Simulation summary

- melt-quenched amorphous Ta₆₁Ni₂₆La₁₃: r2SCAN (remark: a learned potential made the glass) density 12.80 g/cm³, mean coordination 12.1, mean bond length 2.963 Å, formation energy 0.0628 eV/atom
- glassy Si₀.₇₁B₀.₁₃Al₀.₀₈Y₀.₀₈O₀.₉₂₈N₀.₆₁₈: r2SCAN+rVV10 (remark: a learned potential made the glass) density 2.832 g/cm³, Young's modulus 123 GPa, mean coordination of the cations 4.06, mean bond length 1.753 Å, formation energy -2.16 eV/atom
- amorphous As24Ge21.5S54.5: a learned potential density 3.020 g/cm³, number density 35.61 atoms/nm³, mean coordination 2.67
- melt-quenched amorphous Ca₇₀Mg₂₅La₅: r2SCAN (remark: a learned potential made the glass) density 1.804 g/cm³, mean coordination 12.3, mean bond length 3.758 Å, formation energy 0.0349 eV/atom
- glassy Sb₂₉Ge₂₃Se₃₉Te₉: r2SCAN+rVV10 (remark: a learned potential made the glass) density 5.218 g/cm³, Young's modulus 23.4 GPa, mean coordination 2.81, mean bond length 2.623 Å, formation energy -0.0793 eV/atom
- amorphous Si55La25Ti20 oxide: r2SCAN+rVV10 (remark: a learned potential made the glass) density 3.701 g/cm³, Young's modulus 72.5 GPa, mean coordination of the cations 4.99, mean bond length 2.010 Å, formation energy -3.24 eV/atom
- melt-quenched amorphous Fe₅₉B₂₈W₁₃: r2SCAN (remark: a learned potential made the glass) density 9.430 g/cm³, mean coordination 11.9, mean bond length 2.467 Å, formation energy 0.0472 eV/atom
- glassy Si₀.₅₃Al₀.₁₉Mg₀.₁₈Zr₀.₁O₁.₂₉₈N₀.₂₈₅: r2SCAN+rVV10 (remark: a learned potential made the glass) density 3.008 g/cm³, Young's modulus 109 GPa, mean coordination of the cations 4.36, mean bond length 1.824 Å, formation energy -2.70 eV/atom